| Crystal | Space group | Case | Method | Remark | Result |
|---|---|---|---|---|---|
| cubic Na2KP | #225 | - | rSCAN | - | volume per atom 23 A^3/atom |
| tetragonal PdAu | #141 | lattice parameters set to PtPd values | LDA (VWN) | doubtful | ⟨vF⟩ 3.506 10⁵ m/s |